Calculations on gaseous MoO(NMe2)2⁻ (doublet, anion of: bis(dimethylamido)oxomolybdenum) with ωB97X-D3(BJ) yield a lowest spin population (Hirshfeld) on an individual dimethylamide ligand of 0.05 and a highest Hirshfeld spin population of any NMe2 group of 0.07.